First-principles data

Q: What does SevenNet-l3i5 (machine-learned potential) give for LiSrSb [P-6m2]?
A: The lowest optical phonon frequency at Γ (imaginary shown as negative) is 67.75 cm-1.

Task: estimate the AM05 result for K2NiF4-type rubidium tetrafluorozincate [No. 139].
Answer: lowest optical phonon frequency at Γ (imaginary shown as negative) 74.27 cm-1

Q: What does DFT (PBEsol) give for monoclinic Cd₂CaCs₂S₄ [No. 12]?
A: The lowest optical phonon frequency at Γ (imaginary shown as negative) is 41.45 cm-1, the average electronic part of the relative permittivity is 4.828 and the directionally averaged long-wavelength refractive index is 2.197.

Task: estimate the PET-OMat-S+D3(BJ) (machine-learned potential) result for monoclinic hafnium trisulfide (HfS₃) [No. 11] (uniaxially strained by +3% along [100], zero transverse strain).
Answer: lowest optical phonon frequency at Γ (imaginary shown as negative) 59.15 cm-1

Task: estimate the PET-OMAD-S (machine-learned potential) result for BaGa3In [I4mm].
Answer: lowest optical phonon frequency at Γ (imaginary shown as negative) 22.73 cm-1

Q: What does rVV10 give for VSe2 [R3m] (at 2 GPa)?
A: The lowest optical phonon frequency at Γ (imaginary shown as negative) is 122.7 cm-1.

Q: What does DFT (r2SCAN) give for orthorhombic ordered PbSe₀.₆Te₀.₄ [No. 71]?
A: The lowest optical phonon frequency at Γ (imaginary shown as negative) is -40.33 cm-1.

Task: estimate the DFT (r2SCAN) result for orthorhombic AlInB₂P₄ [No. 25] (pressure: 5 GPa).
Answer: lowest optical phonon frequency at Γ (imaginary shown as negative) 87.74 cm-1

Q: What does hybrid DFT (HSE06) give for orthorhombic Pd₃Na₂Se₄ [No. 69]?
A: The lowest optical phonon frequency at Γ (imaginary shown as negative) is -45.27 cm-1.

Q: What does DFT (r2SCAN) give for orthorhombic Al₂B₃N₅ [No. 44]?
A: The lowest optical phonon frequency at Γ (imaginary shown as negative) is 255.4 cm-1, the orientation-averaged phonon thermal conductivity at 300 K is 93.98 W m-1 K-1 and the directionally averaged lattice thermal conductivity at 300 K without isotope scattering is 97.69 W m-1 K-1.

Q: What does hybrid DFT (HSE06) give for scheelite-type calcium molybdate (+1.5% axial strain in the [110] direction)?
A: The lowest optical phonon frequency at Γ (imaginary shown as negative) is 116.4 cm-1.

Task: estimate the MACE-MPA-0 (machine-learned potential) result for monoclinic ordered AlP₀.₈Sb₀.₂ [No. 8] (at the lattice parameters of Ga₅P₄Sb).
Answer: lowest optical phonon frequency at Γ (imaginary shown as negative) 80.17 cm-1

Task: estimate the PET-OMat-S (machine-learned potential) result for Si3Ni2 [Immm] (on the lattice of Al3Ni2).
Answer: lowest optical phonon frequency at Γ (imaginary shown as negative) 64.33 cm-1

Q: What does DFT (PBEsol) give for rhombohedral Zn₄MgS₄Se [No. 160] (biaxial ε∥ = +1%, (0001) plane)?
A: The lowest optical phonon frequency at Γ (imaginary shown as negative) is 41.52 cm-1, the average electronic part of the relative permittivity is 5.894, the directionally averaged long-wavelength refractive index is 2.428 and the signed birefringence (nε − nω) is -0.042.

Q: What does DFT (r2SCAN) give for tetragonal InCuSr₂O₃S [No. 129] (under biaxial strain of +1.6% in the (001) plane, other dimensions fixed)?
A: The lowest optical phonon frequency at Γ (imaginary shown as negative) is -57.97 cm-1.

Task: estimate the PET-OMat-S (machine-learned potential) result for orthorhombic PbV₅ [No. 65].
Answer: lowest optical phonon frequency at Γ (imaginary shown as negative) 89.93 cm-1